Simulation summary

- bare monoclinic-phase ZrO2 (-111) substrate, surface Zr atom (bonded to 6 O, and to F of the adsorbate; 1.1 Å below the adsorbate-free surface's top heavy atom) beside intact adsorbed XeF2, adsorbed at an areal density of 0.75/nm²: r2SCAN ΔSCF on r2SCAN+rVV10 geometries (remark: its lab check passed, but had no case like this; its calibration, in a metal, may not carry over; at best metastable, as a reacted form is lower; less sure for a transition metal in a compound) Zr 3d5/2 core ionization energy (relative to the vacuum level of the surface with no adsorbate, calibrated using one experimental peak) 187.04 eV